Simulation summary

Compound  System  Functional  Remark  Harmonic wavenumber of the highest localised defect vibration (host immobilised) [cm⁻¹]  Bader charge on that Cl atom [e]
amorphous gallium zinc oxide (2:1 Ga:Zn) with one O replaced by Cl  charge -1, as a chloride ion, with two electrons trapped near it, with Cl bonded to Ga at 2.32 Å  r2SCAN meta-GGA  a learned potential made the glass; the ion has left its site, so it's more like an interstitial near a neutral vacancy  250  -0.67